Simulation summary

* N out-diffusion at the Al/Ir-terminated IrAl(110) surface, 3 N adatoms per cell (5.9 per nm²), the least tightly bound one going from its lowest-energy absorbed state 2.15–4.3 Å deep to the lowest-energy one up to 2.15 Å deep, the rest staying on the surface: RPBE + harmonic transition-state theory on rescaled rev-vdW-DF2 geometries and vibrations (remark: not checked against measurements; the layer reconstructs the surface, and other reconstructions may be lower; a whole plane shifted sideways, so it may depend on the slab's size) log10 of the rate constant in s⁻¹ (200 °C) 3.2, log10 of the rate constant in s⁻¹ (300 °C) 4.9, log10 of the rate constant in s⁻¹ (400 °C) 6.1
* outward diffusion of N at the Al-terminated γ-TiAl(110) surface, indices of the four-atom cell, the most weakly bound atom of an adsorbed layer of 4.4 N atoms/nm² (3 per cell), with the others left on the surface, from its most stable site 2.15 to 5 Å deep to that up to 2.15 Å deep: RPBE + harmonic transition-state theory on rescaled rev-vdW-DF2 geometries and vibrations (remark: not checked against measurements; the shallow and deep sites lie at nearly one depth) log10 of the rate constant in s⁻¹ (200 °C) -8.6, log10 of the rate constant in s⁻¹ (300 °C) -4.8, log10 of the rate constant in s⁻¹ (400 °C) -2.1
* glassy GeSe, reaction Ge-Ge + H2 → Ge-H + H-Ge of one molecule with one Ge-Ge bond, one typical bond, r = 2.72 Å, attacked Ge with CN_Se = 2 and CN_Ge = 1, leaving Ge with CN_Se = 2 and CN_Ge = 2, leaving-atom angles to the bond 114°/115°/127°: transition-state theory on r2SCAN+rVV10 (remark: not checked against measurements; a learned potential made the glass; may be several orders of magnitude too high; no tunnelling or back reaction) log10 of the rate constant in s⁻¹ (once the molecule is beside the bond, 25 °C) -6.4, log10 of the rate per bond in s⁻¹ (in equilibrium with the gas at 1 bar, 25 °C) -12.9
* Si diffusion into the Cu(100) surface, areal density 1.7 Si nm⁻², inward hop from the lowest-energy on-surface site to the lowest-energy site between 2.15 and 4.3 Å deep: rev-vdW-DF2 + harmonic transition-state theory (remark: not checked against measurements; a whole plane shifted sideways, so it may depend on the slab's size; the saddle leads to a state with a displaced host atom) log10 of the rate constant in s⁻¹ (200 °C) -14.3, log10 of the rate constant in s⁻¹ (300 °C) -9.6, log10 of the rate constant in s⁻¹ (400 °C) -6.3
* a-SiOCN (11 at.% H, Si40O40N18C10H14 supercell), reaction Si-O + H2S → Si-SH + H-O of one molecule with one Si-O bond, single 1.63 Å bond picked for low TS energy, attacked Si 4-fold coordinated by O, leaving O 2-fold coordinated by Si, bond angle at that O 144°: transition-state theory on r2SCAN+rVV10 (remark: not checked against measurements; the glass is a bond-switching model; may be several orders of magnitude too high; no tunnelling or back reaction) log10 of the rate constant in s⁻¹ (once the molecule is beside the bond, 25 °C) -13.6, log10 of the rate per bond in s⁻¹ (in equilibrium with the gas at 1 bar, 25 °C) -13.6
* H migration toward the surface in a ferromagnetic Ni(111) slab, at 10.5 H nm⁻² (5 in the cell), for the most weakly bound atom with the others left on the surface: lowest-energy site down to 2.15 Å → lowest-energy surface site, tunneling ignored: BEEF-vdW + harmonic transition-state theory on rescaled rev-vdW-DF2 geometries and vibrations (remark: not checked against measurements) log10 of the rate constant in s⁻¹ (200 °C) 9.9, log10 of the rate constant in s⁻¹ (300 °C) 10.5, log10 of the rate constant in s⁻¹ (400 °C) 10.8
* a-SiBCN (8 at.% H, Si28B24N54C8H10 supercell), reaction Si-N + CH3OH → Si-OCH3 + H-N of one molecule with one Si-N bond, at one 1.77 Å bond picked for a low transition state, with the attacked Si bonded to 3 N and 1 C, and the leaving N to 1 H, 1 B and 1 Si at angles of 108° and 146° to the bond: transition-state theory on r2SCAN+rVV10 (remark: not checked against measurements; the glass is a bond-switching model; other bonds change too; this glass's gap and easiest reactions may be those of defects; may be several orders of magnitude too high; no tunnelling or back reaction) log10 of the rate constant in s⁻¹ (once the molecule is beside the bond, 25 °C) 10.6, log10 of the rate per bond in s⁻¹ (in equilibrium with the gas at 1 bar, 25 °C) 5.6
* amorphous Na2Si2O5, reaction Na-O + NH3 → Na-NH2 + H-O of one molecule with one Na-O bond, at one 2.2 Å bond picked for a low transition state and for a low product, with the attacked Na bonded to 3 O, and the leaving O to 1 Si and 2 Na at angles of 87° and 145° to the bond: transition-state theory on r2SCAN+rVV10 (remark: not checked against measurements; a learned potential made the glass; other bonds change too; the search is unsure in glasses with a metal; no tunnelling or back reaction) log10 of the rate constant in s⁻¹ (once the molecule is beside the bond, 400 °C) 6.4, log10 of the rate constant in s⁻¹ (once the molecule is beside the bond, 900 °C) 9.4